Simulation summary

CaCoGeO4 (Pnma)
functional: r²SCAN+U
theoretical minimum vertical gap between the valence and conduction bands: 2.97 eV

Rh2Pt (Pnma)
functional: DFT (r2SCAN)
imaginary part of the dielectric constant due to interband transitions at 0.5 eV: 102
imaginary part of the dielectric constant due to interband transitions at 0.75 eV: 69
imaginary part of the dielectric constant due to interband transitions at 1 eV: 57
imaginary part of the dielectric constant due to interband transitions at 1.25 eV: 46
imaginary part of the dielectric constant due to interband transitions at 1.5 eV: 41
imaginary part of the dielectric constant due to interband transitions at 2 eV: 26

Ba6As2PCl3 (C2/m)
functional: r²SCAN+rVV10
number of electrons in occupied 5p states per Ba atom: 6.0
barium 5p band centre (filled states only, valence band top at zero): -12.87 eV
number of electrons in occupied 4s states per As atom: 1.8
arsenic 4s band centre (filled states only, valence band top at zero): -8.28 eV
number of electrons in occupied 4p states per As atom: 5.0
arsenic 4p band centre (filled states only, valence band top at zero): -0.35 eV

Hf3NiIr2Zn2Al (Amm2)
functional: DFT (r2SCAN)
electronic density of states at the Fermi level N(EF): 0.53 per eV per atom